Computed values

| Compound | Symmetry | System | Method | Result |
|---|---|---|---|---|
| LuScZnIn | I4/mmm | +3% biaxial strain in the (110) plane, other dimensions held | HISS+SOC | density of electronic states g(E) within roughly 0.2 eV on either side of the Fermi level 0.514 states/eV per atom; energy relative to the unstrained structure 17.96 meV/atom; average in-plane stress (σxx + σyy)/2 (tensile > 0) 4.120 GPa |
| Al1 B4 Zn1 | Immm | - | DFT (r2SCAN) | calculated electronic band gap 0.00 eV |